| crystal | method | energy change in the hop [eV] | migration barrier [eV] |
|---|---|---|---|
| Si hopping along Si²⁺-O-Si²⁺ at a Si(001)/SiO2 interface, model A (across 10: Si-O-Si 139°) | PET-MAD (a learned potential) | -0.0706 | 0.783 |